First-principles data

According to r2SCAN+U shifted to the HSE06 gap, Sr₂MnMoO₆ in C2/c has a calculated onset–gap separation (E_onset − E_gap) of 0.40 eV, a direct absorption edge (α = 10 μm⁻¹) of 2.10 eV, an absorption coefficient at 589 nm from direct transitions of 10 per μm and an ideal PCE at 0.5 μm absorber thickness (direct transitions only) of 17.2 %.
At the r2SCAN+rVV10 shifted to the HSE06 gap level, SrErCuTe₃ in Cmcm (remark: 4f levels left out) shows a calculated onset–gap separation (E_onset − E_gap) of 0.69 eV, a direct absorption edge (α = 10 μm⁻¹) of 2.95 eV, an absorption coefficient at 589 nm from direct transitions of 2.0 per μm and an ideal PCE at 0.5 μm absorber thickness (direct transitions only) of 17.0 %.